Simulation summary

rutile-phase TiO$_{2}$ containing 2 Gd in place of Ti and 1 vacant O site per 12 formula units, energetically most favorable arrangement found, no external stress, P1 space group, axes of the rutile parent cell with a ≤ b, single-domain fixed-cell response at 0 K by DFT (PBEsol) (remark: the same calculation in r2SCAN+rVV10 missed its lab check; the rutile cell is partly reconstructed; the rutile cell can't hold a distortion that may lower it; the cell is polar, so this may be a frozen ferroelectric's response; undoped rutile TiO2 comes out much too soft) -> mean static permittivity 45.8, static permittivity along a 33.7, static permittivity along b 38.0, static permittivity along c 65.8
ferroelectric orthorhombic (Pca2_1) ZrO$_{2}$ with 3.12% uncompensated oxygen vacancies (per O site), (001) thin film biaxially strained by +2%, Zr$_{32}$O$_{62}$ simulation cell by r2SCAN+rVV10 (remark: not checked against measurements) -> mean static permittivity (at fixed strain) 27.2, static permittivity normal to the film (at fixed strain) 28.3, mean optical permittivity 5.52, static permittivity along the long axis a (at fixed strain) 23.2, static permittivity along b (at fixed strain) 30.3, static permittivity along the polar axis c (at fixed strain) 28.3